Calculated properties

Q: What does HLE17 give for the CoCuPt2 (1 1 0) surface (P4/mmm, no. 123) (5.7 Å thin film)?
A: The density of states within about 0.2 eV of the Fermi level is 0.487 states/eV per atom, the spin polarisation near the Fermi level is -55.39 % and the largest spin moment on one atom is 2.193 μB.

Q: What does N12 give for CuFe2Zr3 (P4/mmm, no. 123)?
A: The reflectance at 589 nm is 56.06 %, the refractive index at 589 nm is 3.351, the extinction coefficient at 589 nm is 3.402, the refractive index at 193 nm is 0.950 and the extinction coefficient at 193 nm is 2.415.

Q: What does SCAN+rVV10 give for Pb substituting for Sn in Y4SnBi2 (I-42d) (1 in 4)?
A: The density of states within about 0.4 eV of the Fermi level is 0.852 states/eV per atom.

Task: estimate the PBEsol+DMFT result for substitutional Te on the In site in InO4V-V (1 out of 4).
Answer: largest lasting moment of a d shell in the paramagnet 0.944 μB and largest instantaneous moment of a d shell 1.588 μB

Task: estimate the HSE12 result for the (100) surface of InAl2Sb3 (C2) (20.0 Å film).
Answer: calculated smallest direct gap 1.468 eV

Task: estimate the rev-vdW-DF2 result for CCl2Lu2 (R-3m, no. 166).
Answer: mean electron mass 0.45 electron masses

Q: What does PET-OMAD-S (machine-learned potential) give for AsCa2GaGe (P21/m, no. 11)?
A: The energy of formation is -0.70 eV per atom.

Q: What does r2SCAN+rVV10 give for a 2D sheet of PtS6SnTa (Cm, no. 8) (1-layer-thick film)?
A: The energy of formation is -0.65 eV per atom.